Computed values

| crystal | symmetry | theory | result |
|---|---|---|---|
| PdGeBi | C2/m, No. 12 | r2SCAN meta-GGA | 4d orbital population per Pd atom (occupied states) 9.2; occupied Pd 4d band centre relative to EF -3.68 eV; 4s orbital population per Ge atom (occupied states) 1.5; occupied Ge 4s band centre relative to EF -8.49 eV; 4p orbital population per Ge atom (occupied states) 2.6; occupied Ge 4p band centre relative to EF -3.46 eV |
| Ti4C2AsS | P-6m2, No. 187 | r2SCAN meta-GGA | 3d orbital population per Ti atom (occupied states) 2.8; occupied Ti 3d band centre relative to EF -2.80 eV; 2p orbital population per C atom (occupied states) 3.4; occupied C 2p band centre relative to EF -3.41 eV; 4s orbital population per As atom (occupied states) 1.6; occupied As 4s band centre relative to EF -11.15 eV |
| LiBiBO3 | P-1, No. 2 | r2SCAN meta-GGA | 2p orbital population per O atom (occupied states) 5.0; mean energy of the filled oxygen 2p states measured from the valence band edge -4.24 eV |
| C7H13N13O5 | P-1, No. 2 | r2SCAN+rVV10 | 2p orbital population per C atom (occupied states) 2.2; mean energy of the filled carbon 2p states measured from the valence band edge -6.15 eV; 1s orbital population per H atom (occupied states) 0.4; mean energy of the filled hydrogen 1s states measured from the valence band edge -7.17 eV; 2p orbital population per O atom (occupied states) 4.8; mean energy of the filled oxygen 2p states measured from the valence band edge -4.03 eV |